1. gas-phase dissociative ionization e⁻ + AlCl(NMe2)2 → AlCl(NMe2) + NMe2⁺ + 2 e⁻: ωB97M-V//ωB97X-D3(BJ) (remark: not checked against measurements; a ground state's spin is unsure; the ion is taken intact, though it has a lower isomer) thermochemical threshold energy at 0 K 12.80 eV
2. gas-phase dissociative ionization e⁻ + SnMe3(NHMe) → SnMe2(NHMe) + CH3⁺ + 2 e⁻: PBE0-D3(BJ)//ωB97X-D3(BJ) (remark: not checked against measurements) thermochemical threshold energy at 0 K 12.71 eV
3. the gas-phase ion-pair formation e⁻ + VOF3 → VF3⁺ + O⁻ + e⁻: B2GP-PLYP-D3(BJ)//ωB97X-D3(BJ) (remark: not checked against measurements) thermochemical threshold energy at 0 K 14.89 eV
4. the gas-phase dissociative ionization e⁻ + BH(NEt2) → B(NEt2) + H⁺ + 2 e⁻: PBE0-D3(BJ)//ωB97X-D3(BJ) (remark: not checked against measurements) thermochemical threshold energy at 0 K 16.75 eV
5. the gas-phase ion-pair formation e⁻ + ScCl2I → ScClI⁺ + Cl⁻ + e⁻: PBE0-D3(BJ)//ωB97X-D3(BJ) (remark: not checked against measurements) thermochemical threshold energy at 0 K 8.57 eV
6. gas-phase dissociative ionization e⁻ + OEt → C2H5⁺ + O + 2 e⁻, parent molecule: ethoxyl radical: PBE0-D3(BJ)//ωB97X-D3(BJ) (remark: not checked against measurements; a structure keeps a stray imaginary mode) thermochemical threshold energy at 0 K 12.15 eV
7. the gas-phase ion-pair formation e⁻ + CrCp2 → CrCp⁺ + Cp⁻ + e⁻: r2SCAN-D4//ωB97X-D3(BJ) (remark: not checked against measurements) thermochemical threshold energy at 0 K 8.62 eV
8. gas-phase dissociative ionization e⁻ + NiCl2(py) → NiCl(py)⁺ + Cl + 2 e⁻, py: pyridine: PBE0-D3(BJ)//ωB97X-D3(BJ) (remark: not checked against measurements) thermochemical threshold energy at 0 K 10.63 eV
9. gas-phase dissociative ionization e⁻ + Ta(NtBu)(OH)3 → Ta(NtBu)(OH)2⁺ + OH + 2 e⁻: PBE0-D3(BJ)//ωB97X-D3(BJ) (remark: not checked against measurements) thermochemical threshold energy at 0 K 12.16 eV
10. gas-phase dissociative electron attachment e⁻ + GaH(NMe2)2 → Ga(NMe2)2⁻ + H: ωB97M-V//ωB97X-D3(BJ) (remark: not checked against measurements) thermochemical threshold energy at 0 K 1.81 eV
11. gas-phase OH⁺ formation via e⁻ + NiCl(OH) → NiCl + OH⁺ + 2e⁻: r2SCAN-D4//ωB97X-D3(BJ) (remark: not checked against measurements) thermochemical threshold energy at 0 K 17.09 eV
12. the gas-phase dissociative ionization e⁻ + VO(OH) → V(OH)⁺ + O + 2 e⁻: CCSD(T)//ωB97X-D3(BJ) (remark: not checked against measurements; some of this molecule's thresholds have a large triples correction) thermochemical threshold energy at 0 K 13.47 eV
13. RuCl(CO)2 + Cl⁺ + 2e⁻ channel in the electron ionization of gas-phase RuCl2(CO)2: CCSD(T)//ωB97X-D3(BJ) (remark: not checked against measurements) thermochemical threshold energy at 0 K 15.73 eV
14. reaction CrCl2(g) + e⁻ → CrCl(g) + Cl⁻(g): PBE0-D3(BJ)//ωB97X-D3(BJ) (remark: not checked against measurements) thermochemical threshold energy at 0 K 0.23 eV
15. the gas-phase dissociative electron attachment e⁻ + IrHCl2 → IrCl2 + H⁻: r2SCAN-D4//ωB97X-D3(BJ) (remark: not checked against measurements) thermochemical threshold energy at 0 K 2.16 eV
16. the gas-phase dissociative electron attachment e⁻ + IrO(OH)2 → IrO(OH)⁻ + OH: PBE0-D3(BJ)//ωB97X-D3(BJ) (remark: not checked against measurements) thermochemical threshold energy at 0 K 1.13 eV
17. gas-phase dissociative ionization e⁻ + MoCl5(NMe3) → MoCl4(NMe3)⁺ + Cl + 2 e⁻: B2GP-PLYP-D3(BJ)//ωB97X-D3(BJ) (remark: not checked against measurements) thermochemical threshold energy at 0 K 9.68 eV
18. gas-phase dissociative ionization e⁻ + Rh(acac)3 → Rh(acac)2 + acac⁺ (rearranged) + 2 e⁻, acac: acetylacetonato: B2GP-PLYP-D3(BJ)//ωB97X-D3(BJ) (remark: not checked against measurements) thermochemical threshold energy at 0 K 11.44 eV
19. gas-phase dissociative electron attachment e⁻ + PhCOOH → C7H5O2 (SMILES [O]C(=O)c1ccccc1) + H⁻, parent molecule: benzoic acid: ωB97M-V//ωB97X-D3(BJ) (remark: not checked against measurements) thermochemical threshold energy at 0 K 3.93 eV
20. gas-phase ion-pair formation e⁻ + AuMe → Au⁻ + CH3⁺ + e⁻: PBE0-D3(BJ)//ωB97X-D3(BJ) (remark: not checked against measurements) thermochemical threshold energy at 0 K 10.51 eV
21. the gas-phase dissociative electron attachment e⁻ + tBuNHNH2 → NHtBu⁻ + NH2, parent molecule: tert-butylhydrazine: B2GP-PLYP-D3(BJ)//ωB97X-D3(BJ) (remark: not checked against measurements) thermochemical threshold energy at 0 K 1.88 eV
22. the gas-phase ion-pair formation e⁻ + Co(OH) → Co⁺ + OH⁻ + e⁻: PBE0-D3(BJ)//ωB97X-D3(BJ) (remark: not checked against measurements) thermochemical threshold energy at 0 K 9.50 eV
23. gas-phase dissociative ionization e⁻ + RhCp(C2Me2)(CO) → RhCp(C2Me2)⁺ + CO + 2 e⁻, C2Me2: 2-butyne: PBE0-D3(BJ)//ωB97X-D3(BJ) (remark: not checked against measurements) thermochemical threshold energy at 0 K 8.24 eV
24. gas-phase ion-pair formation e⁻ + HfCl2(NEtMe) → HfCl(NEtMe)⁺ (rearranged) + Cl⁻ + e⁻: r2SCAN-D4//ωB97X-D3(BJ) (remark: not checked against measurements) thermochemical threshold energy at 0 K 7.80 eV
25. gas-phase dissociative electron attachment e⁻ + Ti(vinyl)(OMe)3 → Ti(OMe)3⁻ + C2H3: ωB97M-V//ωB97X-D3(BJ) (remark: not checked against measurements) thermochemical threshold energy at 0 K 2.60 eV
26. gas-phase dissociative ionization e⁻ + Hf(iPr)(OMe)3 → Hf(OMe)3 + iPr⁺ + 2 e⁻: r2SCAN-D4//ωB97X-D3(BJ) (remark: not checked against measurements) thermochemical threshold energy at 0 K 10.11 eV
27. the gas-phase dissociative ionization e⁻ + AlH(NHMe) → Al(NHMe) + H⁺ + 2 e⁻: ωB97M-V//ωB97X-D3(BJ) (remark: not checked against measurements) thermochemical threshold energy at 0 K 15.09 eV
28. reaction HfCl3Br(g) + e⁻ → HfCl3(g) + Br⁻(g): ωB97M-V//ωB97X-D3(BJ) (remark: not checked against measurements) thermochemical threshold energy at 0 K 1.22 eV
29. gas-phase electron-impact dissociative ionization e + SiCl(NH2)3 → Si(NH2)3⁺ + Cl + 2e: B2GP-PLYP-D3(BJ)//ωB97X-D3(BJ) (remark: not checked against measurements) thermochemical threshold energy at 0 K 10.35 eV
30. reaction Ta(NH2)2(g) + e⁻ → Ta(NH2)⁺(g) + NH2(g) + 2e⁻: B2GP-PLYP-D3(BJ)//ωB97X-D3(BJ) (remark: not checked against measurements; a ground state's spin is unsure) thermochemical threshold energy at 0 K 11.34 eV
31. reaction MnO(OH)2(g) + e⁻ → MnO(OH)⁺(g) + OH(g) + 2e⁻: ωB97M-V//ωB97X-D3(BJ) (remark: not checked against measurements; spin-contaminated) thermochemical threshold energy at 0 K 12.60 eV
32. gas-phase dissociative electron attachment e⁻ + CH2(SiMe3)2 → (CH3)3SiCHSi(CH3)3 + H⁻, parent molecule: bis(trimethylsilyl)methane: PBE0-D3(BJ)//ωB97X-D3(BJ) (remark: not checked against measurements) thermochemical threshold energy at 0 K 3.46 eV